DFT results

Formula; Symmetry; System; Method; Remark; Result; expt.
AlIn5P6; P-4m2; Ga_Al, 1 out of 4; PBEsol; -; "calculated widest DOS gap near the Fermi level EF 0.821 eV; calculated HOMO-LUMO gap 0.821 eV"; -
Nb; -; Ta_Nb, 1 out of 32; PBE; -; DOS within ~0.4 eV of EF 1.396 states/eV per atom; -
NaYBi; I4/mmm; -; PBEsol; -; formation energy per atom -0.45 eV per atom; -
CsRbSnCl6; F-43m; -; PBE; -; electron effective mass m* 0.63 m₀; -
In4Al2N3P3; Cm; -; PET-OMat-S (machine-learned potential); -; V/N 18.9 Å³ per atom; -
CuAgCl2; P3m1; -; PBE; -; electron effective mass m* 0.20 m₀; -
GeSi11; P-4m2; -; SCAN; -; "calculated widest DOS gap near the Fermi level EF 0.756 eV; calculated HOMO-LUMO gap 0.756 eV"; -
Ru3WO8; P2/m; -; PBE; -; formation energy per atom -1.29 eV per atom; -
NiFeB2; Pmn2_1; (010) slab, 5.1 Å thick film; LDA; doubtful: it includes the strain energy of another functional's geometry; specific surface energy 2.95 J/m²; -
Sn2AuPd2; P3m1; (11-20) slab, 4.4 Å thick film; PBEsol; -; work function 4.62 eV; -
AlGaNAs; P3m1; Cd_Al, ε_biaxial = -1%, strain plane (0001) in the ordered-cell basis, doping level 1/9; PBE; -; DOS within ~0.4 eV of EF 0.167 states/eV per atom; -
HgCdSSe; R3m; (11-20) slab, 4.2 Å thick film; PBE; -; calculated minimum direct band gap 1.839 eV; -
GeSnO4; Cmmm; (100) slab, 13.1 Å thick film; revTPSS; -; E_vac − E_VBM 8.03 eV; -
cubic BiLi3; -; -; r²SCAN; -; a-axis lattice constant 6.701 Å; a = 6.721 Å (cubic BiF3 type)
PdNi; -; (110) film, about 9 Å thick ({100} on the underlying cubic axes), with Pt for the outermost Pd; WC; -; "DOS within ~0.2 eV of EF 1.626 states/eV per atom; spin polarization around the Fermi energy -62.13 %; maximum spin magnetic moment on a single atom 0.825 Bohr magnetons"; -
monoclinic GaAlO3; -; -; PBE; -; "volumetric mass density 4.710 g cm⁻³; avg. NN distance rNN 1.866 Å; a-axis lattice constant 12.16 Å; cell length b 2.992 Å; c lattice constant 5.785 Å; conventional unit-cell parameter β 104.3 degrees"; -
LiInO; P4/mmm; -; LDA; -; "a-axis lattice constant 2.927 Å; c lattice constant 4.411 Å; volumetric mass density 6.055 g cm⁻³; avg. NN distance rNN 2.115 Å; shortest interatomic distance 2.069 Å"; -
FeB-type TiSi; -; (001) slab, 10.0 Å thick film; LDA; -; work function 4.30 eV; -
PtMo; -; (001)-oriented slab, thickness ≈ 10 Å, indexed as {10-10} in the underlying hexagonal cell, Ge substituted for the outermost Pt; PBE; -; calculated Eg 0.00 eV; -
NbWSe4; P-6m2; As substituting for Se (next to 3 Nb), 1 in 16; rVV10; -; "a-axis lattice constant 3.424 Å; c lattice constant 13.05 Å; average distance from the dopant site to its 3 nearest neighbors 2.612 Å; ΔV_atom/V_atom -0.205 %"; -
CuTa; R-3m; -; PBE; -; "DOS within ~0.2 eV of EF 0.760 states/eV per atom; Fermi-surface average of vF 5.314 10⁵ m/s"; -
AlOCl; Pmmn; sheet, 2 layers; r²SCAN; -; E_vac − E_CBM 1.34 eV; -
Mo4S5Te3; P3m1; V_Mo^0 (site 1 of 4), 36 atoms per supercell, pure elements as reference; PBE+D3(BJ); -; formation energy E_f 4.02 eV; -
beta-GaSe; -; two-dimensional crystal, thickness 1 layer; LDA; -; E_vac − E_CBM 3.78 eV; GaSe (phase not stated): electron affinity = 3.35 eV